{"formula": "Y3Pd5", "sg": "P-62m", "xc": "DFT-r2SCAN", "D_calc [g/cm^3]": 8.23, "energy above the lowest-energy combination of other phases [meV per atom]": 25, "E_coh [eV/atom]": 5.01, "DOS at EF [per eV per atom]": 0.49}
{"formula": "LiMgPdGa", "sg": "F-43m", "xc": "r²SCAN+rVV10", "D_calc [g/cm^3]": 5.67, "energy above the lowest-energy combination of other phases [meV per atom]": 157, "E_coh [eV/atom]": 3.12, "DOS at EF [per eV per atom]": 0.30}
{"formula": "B3 MgSe", "xc": "DFT-r2SCAN", "D_calc [g/cm^3]": 3.27, "energy above the lowest-energy combination of other phases [meV per atom]": 5, "E_coh [eV/atom]": 3.59, "experiment": "MgSe (phase not stated): cohesive energy = 662 kJ/mol (heats of formation); MgSe (rock salt, Fm-3m): density = 4.2 g/cm³"}
{"formula": "K3Ca2Cl7", "sg": "I4/mmm", "xc": "r²SCAN+rVV10", "D_calc [g/cm^3]": 2.02, "energy above the lowest-energy combination of other phases [meV per atom]": 60, "E_coh [eV/atom]": 3.88}
{"formula": "BaCa11(O2)6F12", "sg": "P1", "xc": "DFT-r2SCAN", "D_calc [g/cm^3]": 3.40, "energy above the lowest-energy combination of other phases [meV per atom]": 29, "E_coh [eV/atom]": 5.10}
{"formula": "CaGe2B2O8", "sg": "Pnma", "xc": "DFT-r2SCAN", "D_calc [g/cm^3]": 3.83, "energy above the lowest-energy combination of other phases [meV per atom]": 22, "E_coh [eV/atom]": 5.86}
{"formula": "MgZrO3", "sg": "R-3", "xc": "DFT-r2SCAN", "D_calc [g/cm^3]": 4.70, "energy above the lowest-energy combination of other phases [meV per atom]": 73, "E_coh [eV/atom]": 6.54}
{"formula": "BaCuS3", "sg": "P21", "xc": "DFT-r2SCAN", "D_calc [g/cm^3]": 4.03, "energy above the lowest-energy combination of other phases [meV per atom]": 52, "E_coh [eV/atom]": 4.03, "DOS at EF [per eV per atom]": 0.54}
{"formula": "orthorhombic CaTiO3", "xc": "DFT-r2SCAN", "D_calc [g/cm^3]": 4.05, "energy above the lowest-energy combination of other phases [meV per atom]": -32, "E_coh [eV/atom]": 6.51, "experiment": "density = 4.05 g/cm³"}
{"formula": "Sc3PdAl3Si2", "sg": "P-62m", "xc": "r²SCAN+rVV10", "D_calc [g/cm^3]": 4.12, "energy above the lowest-energy combination of other phases [meV per atom]": -49, "E_coh [eV/atom]": 5.05, "DOS at EF [per eV per atom]": 0.39}
{"formula": "ZrTi3As4", "sg": "P3m1", "xc": "DFT-r2SCAN", "D_calc [g/cm^3]": 6.14, "energy above the lowest-energy combination of other phases [meV per atom]": 9, "E_coh [eV/atom]": 5.02, "DOS at EF [per eV per atom]": 0.44}
{"formula": "CaZn2N2", "sg": "P-3m1", "xc": "DFT-r2SCAN", "D_calc [g/cm^3]": 5.38, "energy above the lowest-energy combination of other phases [meV per atom]": -94, "E_coh [eV/atom]": 3.46}